Crystal	Symmetry	Case	Functional	Remark	Result
bare (0001)-oriented ruthenium surface	-	Ta atom (bonded to 5 N, and to 2 Ru of the surface) of intact adsorbed Ta(NMe2)5, surface coverage 0.99 nm⁻²	r²SCAN+rVV10	at best metastable, as a reacted form is lower	shortest bond length Ta-N 2.08 Å; longest bond length Ta-N 2.32 Å; shortest bond length Ta-Ru (to the surface) 2.73 Å; longest bond length Ta-Ru (to the surface) 2.87 Å; height above the adsorbate-free surface's top heavy atom 2.5 Å
β-Si3N4	P63/m	Se on N's site, on the N site with 3 Si neighbours at a mean 1.73 Å, net spin 1 μB at charge 0 and 0 μB at charge -1	HISS	one charge is never the lowest (negative U); such values missed their lab check	emission width at 0 K (electron capture at charge 0) 0.67 eV; emission width at 0 K (hole capture at charge -1) 0.64 eV
Cl-Si(111) with one Si-Cl bond on each topmost Si atom	-	recoil ejection of SiCl from the surface, SiCl recoiling as a unit along the outward normal, bound to the surface by 3 Si–Si bonds, its Si initially 2.06 Å below the uppermost atom, 1.15 nm² supercell at 0 K	r²SCAN+rVV10 on r²SCAN geometries	the same calculation in r2SCAN missed its lab check on differences between elements' cohesive energies	frozen-atom removal energy (to take neutral SiCl far away with every atom frozen) 6.44 eV
O vacancy near the interface of amorphous Al$_{2}$O$_{3}$ on bixbyite In$_{2}$O$_{3}$(001)	-	d = 5.2 Å from interface 1 into a-Al$_{2}$O$_{3}$, local coordination 3 × Al	HSE06	one site in one model; the defect moves or rebonds away from this site; a nearby site is lower; a lower state of another sort isn't counted; not converged with the cell's size; a lower structure may be missing; this method missed its lab check; includes rebonding	vertical level above valence band of bixbyite In2O3 (charge +1 to +2) 2.03 eV; mass-weighted displacement ΔQ between the charge states (+2/+1) 17.6 amu^½ Å